First-principles data

compound & symmetry & system & theory & remark & result \\
\hline
alpha-gallium(III) phosphate & - & - & DFT (r2SCAN) & without LO-TO splitting & highest optical phonon frequency at Γ 1188 cm⁻¹ \\
Zn2OS & I-42d & - & DFT (r2SCAN) & - & static dielectric constant κ 9.6 \\
Ga2TiO5 & C2/c & - & DFT (r2SCAN) & - & single-axis rms displacement u$_{rms}$ (Ga, 0 K) 0.038 angstrom; single-axis rms displacement u$_{rms}$ (Ti, 0 K) 0.042 angstrom; single-axis rms displacement u$_{rms}$ (O, 0 K) 0.054 angstrom \\
Cd$_2$MgS$_3$ & Imm2 & electrons & HSE06 + SOC & - & S (900 K, doping 1e+18 cm⁻³) -442 μV/K; S (900 K, doping 1e+19 cm⁻³) -250 μV/K; S (900 K, doping 1e+20 cm⁻³) -94 μV/K \\